First-principles data

[GGA-PBEsol] lacunar spinel V4GaS8 (F-43m, #216): E_f = -1.00 eV atom⁻¹
[BLYP] Heusler AlZrNi2: E_f = -0.62 eV atom⁻¹
[PET-MAD (a learned potential that was trained on r2SCAN), at its own relaxed structure and not DFT's] m-ZrLi2O3: E_f = -2.97 eV atom⁻¹ [experimental value: formation enthalpy -1757.3 kJ/mol, or -3.0355 eV/atom (298 K)]
[GGA-PBEsol] TlHgCl3 (Pnma): E_f = -0.82 eV atom⁻¹